Computed values

We ran rev-vdW-DF2 on r²SCAN+rVV10 geometries on one He atom in SnO2 in non-crystalline form (at one cell's bottleneck, in a ring of 4 Sn and 4 O atoms, centred 1.56 Å from the nearest atom of the undisturbed glass, closest contacts He to O 1.96 Å and He to O 2.04 Å) (remark: not checked against measurements; a learned potential made the glass) and found that its permeation barrier (highest point on the lowest-barrier path through the glass, relative to the free gas) is 1.84 eV and its energy barrier for diffusion along the easiest path through the glass (highest point minus lowest-energy site) is 1.51 eV. When substitutional Sb on the Ti site 1.3 Å below the Si-terminated C49-TiSi2(021) surface (lattice parameters a < c < b, relaxed Sb sits off-site) is calculated with rev-vdW-DF2 (remark: this method missed its lab check on pure metals; the real surface would probably be partly covered by its own adatoms), the substitutional impurity formation energy (μ_Sb set by gaseous SbH3 minus 3/2 H2, μ_Ti by bulk solid Ti) is 0.80 eV. We ran HSE06-D3(BJ) on r²SCAN+rVV10 geometries on a bilayer of HfSSe (S-Hf-Se from the bottom) on SnS2 in AbC CbA stacking (sites lettered from the bottom, anions in capitals, strained to a common lattice) (remark: not checked against measurements; sensitive to the layer spacing, which this method didn't relax) and found that its energy difference relative to the AbC AcB stacking configuration is 98.79 meV per unit cell. We ran r²SCAN on a V_Si defect near SiO2-covered Si(001) (model 3) (3.4 Å into the Si from interface 1, Si coordination 4) (remark: one site in one model; one charge is only metastable; includes a wider rearrangement of the stack; the same calculation in HSE06 missed its lab check) and found that its -1/-2 trap level above the silicon valence band edge is 1.03 eV. We ran HSE on a defect pair of a Cr interstitial defect and substitutional Ga (Cr_i–Ga_Si) in c-Si (spin magnetic moments of 4 and 5 μB in charge states +1 and 0, respectively) (remark: such values missed their lab check) and found that its relaxation energy in charge state +1, from the equilibrium geometry of charge state 0 is 0.07 eV, its Huang–Rhys factor S for relaxation in charge state +1 from the geometry of charge state 0 is 3.4, its ħΩ (charge +1, +1/0 configuration coordinate) is 20 meV, its relaxation energy in charge state 0, from the equilibrium geometry of charge state +1 is 0.07 eV, its Huang–Rhys factor S for relaxation in charge state 0 from the geometry of charge state +1 is 3.6 and its ħΩ (charge 0, +1/0 configuration coordinate) is 21 meV. When substitutional Pb on the Ce site in ceria (CeO2) is calculated with DD-RSH-CAM, the nearest-neighbour Pb–O distance, charge state 0 is 2.32 Å, the Δr(Pb) from the lattice site, q = 0 is 0.00 Å, the nearest-neighbour Pb–O distance, charge state -2 is 2.55 Å and the Δr(Pb) from the lattice site, q = -2 is 0.00 Å. We ran LAK on r²SCAN geometries on an In atom (bonded to 5 O; to 4 O without the defect; 3.13 Å from the defect) at an O vacancy with one H 2.8 Å away (charge -1; as H on metal; the missing O was bonded to 4 In; the metals nearest to the vacant site are In at 1.7 Å, In at 2.0 Å, In at 2.2 Å, In at 2.4 Å and Ga at 3.4 Å) in amorphous InGaZnO_x (In/Ga/Zn molar ratio 3/2/1) (remark: such values missed their lab check, which had only other elements; a learned potential made the glass; it may ionize in a larger cell; metals trap two of the electrons, and in HSE06 such forms are almost never as stable as charge +1) and found that its ¹¹⁵In NQCC (C_Q) is -353 MHz. When the etch step (*N)2SiF2 + HF(g) + HF(g) → (*N)SiF3 + *NH + HF(g) (HF breaking the Si-N back bond, with a second HF as the proton's relay; once the site has reacted with 1 HF) on β-Si3N4(10-10) with surface group densities of 4.5 nm⁻² for NH2 and 4.5 nm⁻² for NH (lateral cell size: 1.32 nm²) is calculated with HSE06-D3(BJ)//r²SCAN+rVV10 with a ωB97M-V cluster correction (remark: not checked against measurements), the net energy change from isolated reactants to isolated products is -1.04 eV, the reaction energy ΔE_r (free reactants to adsorbed products, desorption excluded) is -1.54 eV and the E_des of the gaseous product is 0.50 eV. We ran rev-vdW-DF2 on CH2CHCH2 adsorbed on Ir(211) precovered with 7.3 CO per nm² (1.09 nm² cell) (remark: the layer rearranges into a higher form than its reference, and a lower one may exist; the layer has a lower arrangement that the search missed) and found that its adsorbate net charge from Bader charge analysis is 0.00 e, its Δφ on adsorption is -0.38 eV and its highest-frequency harmonic mode of the adsorbate is 3164 cm⁻¹. When the reactant complex of the gas-phase protolysis SiF(CH3)2(N(CH3)2) + HF → SiF2(CH3)(N(CH3)2) + CH4 (S = 0) is calculated with ωB97M-V//ωB97X-D3(BJ) (remark: not checked against measurements), the relative enthalpy ΔH at 298 K (isolated reactants taken as zero) is -42.7 kJ mol⁻¹. When OH dissociation (OH* → H* + O*) on Ni/Si-terminated NiSi(111) carrying 13.0 preadsorbed O per square nanometre (periodic surface cell of 1.16 square nanometres) is calculated with harmonic transition-state theory on rev-vdW-DF2 (remark: this method missed its lab check on clean surfaces' barriers; the surface itself rearranges; the layer rearranges into a lower form than its reference; an adsorbed state may be short-lived; the layer has a lower arrangement that the search missed; may include a further rebuilding of the surface; may be too fast, as any rise to the separated fragments isn't counted), the 300 °C reverse rate constant per site at unit coverages, log10(k/s⁻¹) is 4.3. When an Y atom occupying a Hf lattice site (Y_Hf) in HfZrO4 (Pc, No. 7) (polar orthorhombic phase, Hf and Zr in alternate (001) planes, charge +1, spin 1, about C1 symmetry, nucleus: O with 2 Zr at 2.11 to 2.16 Å, 1 O at 2.29 Å and 1 Y at 2.35 Å, 4.38 Å from the atom with the most spin) is calculated with HSE (remark: a lower, rearranged state exists; the defect's images may have set the spin's place), the oxygen-17 hyperfine interaction tensor eigenvalue closest to zero is 14.6 MHz, the principal component of A(¹⁷O) with the second-largest magnitude is 15.4 MHz, the ¹⁷O A-tensor eigenvalue of largest magnitude is -114 MHz and the core-polarization contribution to the ¹⁷O isotropic hyperfine coupling constant is 37.0 MHz. We ran DD-RSH-CAM on an Al interstitial defect (Al_i) in zinc-blende CdTe (remark: a lower state may be missing; this method missed its lab check) and found that its max. stable charge state q is 3 e and its minimum stable charge q_min is 0.00 e. When the CHC(O)CHCC* + O* → CCCHC(C)O* + OH* step on the (100) surface of Rh is calculated with rev-vdW-DF2 (remark: this method missed its lab check), the activation barrier with respect to the separately adsorbed reactants is 0.85 eV. When the reaction MoO2I2(g) + 2 N2H4(g) → Mo(s) + 2 H2(g) + I2(g) + 2 N2(g) + 2 H2O(g) is calculated with r²SCAN+rVV10//rev-vdW-DF2 (remark: this method missed its lab check, putting depositions too far uphill), the electronic contribution to the reaction energy is 0.38 eV, the thermodynamic driving force as ΔG of reaction at 200 °C, each gas at 1 bar is -2.67 eV, the thermodynamic driving force as ΔG of reaction at 300 °C, each gas at 1 bar is -3.18 eV and the thermodynamic driving force as ΔG of reaction at 400 °C, each gas at 1 bar is -3.69 eV. When an O atom (in O2S; bonded to S, and to Si of the surface) of reacted SO2 (turned into CH3O2S (with CH3 from the slab, on Si)) on silylated SiO2 (α-cristobalite, (101) face) with 2.4 –OSi(CH₃)₃ and 2.4 residual OH per nm² (surface coverage 0.61 nm⁻²) is calculated with r²SCAN+rVV10 (remark: one of several forms of this termination; other products may be lower), the bond length d(O-S) is 1.63 Å, the adsorbate–surface O–Si bond length is 1.68 Å and the z coordinate relative to the highest non-hydrogen atom of the slab without adsorbate is -0.9 Å. We ran PW6B95-D3(BJ)//ωB97X-D3(BJ) on the reactant complex of the gas-phase ligand exchange Ru(Me-amd)2(CO)2 + BCl3 → Ru(Me-amd)Cl(CO)2 + BCl2N(C(CH3)(NCH3))(CH3) (singlet; Me-amd: N,N'-dimethylacetamidinate) (remark: not checked against measurements) and found that its relative enthalpy ΔH at 298 K (isolated reactants taken as zero) is -112.6 kJ mol⁻¹. When a Pt atom occupying a Mg lattice site (Pt_Mg) in MgO (Fm-3m, No. 225) (spin magnetic moments of 0 and 1 μB in charge states +2 and +1, respectively) is calculated with HISS, the total mass-weighted distortion ΔQ (+2/+1) is 1.67 amu^½ Å and the max. atomic displacement, +2/+1 is 0.24 Å. We ran LAK ΔSCF on r²SCAN geometries on an O atom (of a hydroxyl; neighbours Ga at 1.89 Å (which has 4 O), Ga at 1.92 Å (4 O); H at 0.973 Å; 0.97 Å from the defect) at interstitial H (charge +1; as a hydroxyl; nearest metals Ga at 2.4 Å, Ga at 2.5 Å, Ga at 2.7 Å, Ga at 3.0 Å and Ga at 3.5 Å) in am-Ga2O3 (remark: a learned potential made the glass; includes a lasting rearrangement of the glass; without the cell's charged background, about 0.2 eV higher per unit of positive charge) and found that its O 1s BE shift vs. mean O BE of the defect-free film is 1.78 eV. We ran PBEsol on HSE06 geometries on a defect pair of a vacant Ga site and an O atom occupying a P lattice site (Va_Ga–O_P) in zinc-blende GaP (F-43m, No. 216) (charge 0, spin 1, about C3v symmetry, nucleus: Ga with 4 P at 2.36 to 2.39 Å, 2.36 Å from the atom with the most spin, mean of 6 alike) (remark: the isotropic part lacks core polarization) and found that its isotropic hyperfine parameter a(⁶⁹Ga) is -0.53 MHz and its anisotropic part (A∥ − a_iso)/2 of the ⁶⁹Ga hyperfine interaction is 3.19 MHz. We ran r²SCAN on HSE06 geometries on Ti on Hf's site next to interstitial N in monoclinic HfO2 (P21/c) (charge +2, spin 1/2, about C1 symmetry, nucleus: Ti with 7 O at 1.88 to 2.22 Å and 1 N at 2.59 Å, part of the defect, 2.59 Å from the atom with the most spin) and found that its Voronoi spin population of the atom is 0.006 electrons. When the aqueous cleavage of the Si-H bond of Si(SiH3)3-H (a cluster model of silicon) by F⁻ (no further explicit waters, etchant at 1 mol/L, associative path) is calculated with ωB97M-V/SMD//B3LYP-D4 (remark: this method missed its lab check; the change with temperature is unreliable; rough, as its top isn't a saddle; with so few waters the barrier may be far off), the activation free energy at 80 °C (largest rise from the reactants or any earlier minimum) is 96.5 kJ mol⁻¹ and the log10 of the pseudo-first-order Eyring rate constant per bond in s⁻¹ at 80 °C and 1 mol/L etchant is -1.4. We ran collision-limit rate theory on CCSD(T)//ωB97X-D3(BJ) on the gas-phase ligand exchange HfH3Cl + AlH3 → HfH4 + AlH2Cl (remark: not checked against measurements; no saddle was found, and the real rate may be far lower; the pair may be trapped as a complex) and found that its log10 of an upper limit on the rate constant (cm³ molecule⁻¹ s⁻¹) at 100 °C in the high-pressure limit is -18.6, its log10 of an upper limit on the rate constant (cm³ molecule⁻¹ s⁻¹) at 200 °C in the high-pressure limit is -16.6, its log10 of an upper limit on the rate constant (cm³ molecule⁻¹ s⁻¹) at 300 °C in the high-pressure limit is -15.4 and its log10 of an upper limit on the rate constant (cm³ molecule⁻¹ s⁻¹) at 400 °C in the high-pressure limit is -14.4. When a Pb atom occupying a B lattice site (Pb_B) in cubic BAs is calculated with HSE, the nearest-neighbour Pb–As distance, charge state +1 is 2.44 Å and the Δr(Pb) from the lattice site, q = +1 is 0.07 Å. When an O atom (bonded to 1 In and 2 Ga; 3.63 Å from the defect) at an O vacancy holding one H (charge -1; as H on metal; the missing O was bonded to 1 In, 1 Ga and 1 Zn; nearest metals Ga at 1.6 Å, In at 1.9 Å, Zn at 1.9 Å, Ga at 3.2 Å and In at 3.5 Å) in InGaZnO4 (amorphous, quench rate = 3 K/ps) is calculated with LAK on r²SCAN geometries (remark: such values missed their lab check; a learned potential made the glass; metals trap two of the electrons, and in HSE06 such forms are almost never as stable as charge +1; includes a lasting rearrangement of the glass), the ¹⁷O quadrupolar coupling constant C_Q is 5.47 MHz. We ran r²SCAN on a defect pair of a N atom occupying an O lattice site and a La atom occupying a Zr lattice site (N_O–La_Zr) in monoclinic ZrO2 (most stable geometry for each charge state) (remark: the supercell may bias an open shell's anisotropy; not checked against measurements) and found that its lowest eigenvalue of the elastic dipole tensor in charge state +1, with the Fermi level at the VBM (positive for lattice expansion) is 13.3 eV, its intermediate principal value of the elastic dipole tensor (positive = expansive) for charge state +1, Fermi level at the VBM is 21.7 eV and its maximum eigenvalue of the elastic dipole tensor P_ij for q = +1 and E_F = E_VBM (positive = expansive) is 27.5 eV. When an O atom (bonded to 3 In at 2.12 to 2.21 Å) in am-In2O3 (defect-free, melt-quenched sample 5) is calculated with LAK on r²SCAN geometries (remark: such values missed their lab check; a learned potential made the glass), the ¹⁷O quadrupolar coupling constant C_Q is -2.74 MHz. We ran r²SCAN ΔSCF on an O atom (of a hydroxyl; neighbours Zn at 2.23 Å (which has 5 O), Ga at 2.32 Å (5 O), In at 2.39 Å (6 O), In at 2.45 Å (6 O); H at 0.971 Å; 0.97 Å from the defect) at an O vacancy holding two H (charge +2; as one H on metal and a hydroxyl; the missing O was bonded to 1 In and 2 Ga; nearest metals Ga at 1.9 Å, In at 2.1 Å, Ga at 2.5 Å, In at 3.1 Å and Ga at 3.5 Å) in amorphous InGaZnO_x (In/Ga/Zn molar ratio 2/3/1) (remark: a learned potential made the glass; without the cell's charged background, about 0.2 eV higher per unit of positive charge) and found that its O 1s BE shift vs. mean O BE of the defect-free film is 1.33 eV. We ran harmonic transition-state theory on r²SCAN+rVV10//rev-vdW-DF2 on the dissociation of adsorbed W(CH3)6 into adsorbed W(CH2)(CH3)5 and H on Cl-covered, Si-terminated tetragonal WSi2(112) (6.4 Cl nm⁻²) (periodic surface cell of 1.24 square nanometres) (remark: the same calculation in rev-vdW-DF2 missed its lab check on clean surfaces' barriers; the layer has a lower arrangement that the search missed; the surface itself rearranges; the layer rearranges into a higher form than its reference, and a lower one may exist; may include a further rebuilding of the surface; only an estimate, as no saddle converged; may be too fast, as any rise to the separated fragments isn't counted) and found that its base-10 logarithm of the reaction probability per incident gas molecule at 300 °C, if not blocked by the layer is -10.2. When the reaction Zn-O + H2 → Zn-H + H-O of one molecule with one Zn-O bond in Zn2SiO4 in non-crystalline form (at one 2.01 Å bond picked for a low product, with the attacked Zn bonded to 5 O, and the leaving O to 1 Si and 2 Zn at angles of 95° and 140° to the bond, in the product) is calculated with r²SCAN+rVV10 (remark: a learned potential made the glass; other bonds change too; reducing the cations instead may be far more favourable), the r(Zn_attacked–O_leaving) is 3.17 Å, the Zn–H distance (attacked atom to the molecule's attacking atom) is 1.62 Å, the distance d(H–H) between the molecule's attacking atom and the atom being transferred is 3.18 Å and the internuclear distance r from the migrating H to the leaving-group O is 0.99 Å. We ran r²SCAN+rVV10 on perovskite (KTaO3)_8 containing 4 substitutional Nb at Ta positions (one quasi-random supercell, relaxed to zero stress, SG Cc) (remark: not checked against measurements) and found that its mean K–X distance (X = bonded atom) is 2.821 Å, its smallest nearest-neighbor distance around K is 2.770 Å, its effective CN of K atoms is 11.9, its maximum potassium offset with respect to its site in the ideal structure is 0.06 Å, its mean Ta–X distance (X = bonded atom) is 1.990 Å and its smallest nearest-neighbor distance around Ta is 1.934 Å. We ran B3LYP-D4/C-PCM on the first transition state in the aqueous oxidation of the Si-Si bond of SiH2-SiH2 in the ring SiH2(SiH2)4 (a cluster model of amorphous silicon) by H2O2 (3 further explicit waters, etchant at 1 mol/L, multistep oxidation; at this point: Si-O forms and 2 H transfers) and found that its Si–Si distance to the leaving group is 2.363 Å, its magnitude of the imaginary wavenumber is 297 cm⁻¹, its internuclear distance of the nascent Si–O bond is 2.120 Å and its angle between the incoming and leaving groups at the reaction center is 84 °.